Computed values

[TASK] V_Si near the 4H-SiC/SiO2 interface, SiO2 on both polar faces, 0.7 Å into the 4H-SiC from its (0001) silicon-face interface with SiO2 (interface 1) (remark: one site in one model; the defect moves or rebonds away from this site; includes a wider rearrangement of the stack; the same calculation in HSE06 missed its lab check): E_t − E_v (+2/+1), 4H-SiC = 0.52 eV, E_t − E_v (+1/0), 4H-SiC = 1.98 eV, E_t − E_v (+1/-2), 4H-SiC = 1.68 eV, E_t − E_v (0/-2), 4H-SiC = 1.53 eV